Simulation summary

Q: What does PET-MAD-S 1.6 (machine-learned potential) give for sulfur on the arsenic site (S$_{\mathrm{As}}$) (next to 3 Au and 6 Ca) in AuCaAs (P31m, No. 157) (1/9 substitution)?
A: The substitutional energy is -0.97 eV.